| Formula | Space group | Theory | Formation energy [eV per atom] |
|---|---|---|---|
| Al$_{2}$As$_{3}$In$_{2}$P | R3m, #160 | DFT (PBEsol) | -0.31 |
| AgAsCaO$_{4}$ | I$\bar{4}$, #82 | MACE-MPA-0 (machine-learned potential) | -1.72 |
| Cu2PbGe3As6 | P1 | DFT (PBEsol) | 0.04 |
| AlCa$_{2}$LaN | P4/mmm, #123 | DFT (r2SCAN) | -0.74 |